Q: What does HSE06 hybrid DFT give for Ba2Np3S8 (space group C2/m)?
A: The theoretical bandgap energy is 2.16 eV.

Task: estimate the r2SCAN with spin–orbit coupling result for Na4Ca2TiP4 (space group Cc, monoclinic).
Answer: hole-band spin splitting 5 meV and SOC-induced conduction-band spin splitting 0.00 meV